First-principles data

## H-decorated V_O near the interface of HfO2/SiO2/Si(001), model 2, 0.0 Å into the Si from interface 1, the upper (001) face of Si against SiO2
r²SCAN results
remark: one site in one model; not checked against measurements
binding energy (positive if bound) relative to interstitial H 6.5 Å into the Si (Fermi level at the VBM of Si): 0.90 eV
binding energy (positive if bound) relative to interstitial H 6.5 Å into the Si (Fermi level at mid-gap of Si): 0.90 eV
binding energy (positive if bound) relative to interstitial H 6.5 Å into the Si (Fermi level at the CBM of Si): 0.77 eV